Calculations on the Va_Cl^0 defect (site 2 of 2) in Cs2NiCl5 (space group #107) (32-atom cell) with r2SCAN meta-GGA yield a total magnetization of the cell of 5 μ_B and a largest on-site spin moment of 1.588 μ_B.